With DFT (r2SCAN), we obtain for Sn2La5 in C2/c, monoclinic a Vzz at the Sn nucleus of 5.53 ×10²¹ V/m² and an asymmetry parameter of the electric field gradient at Sn of 0.98.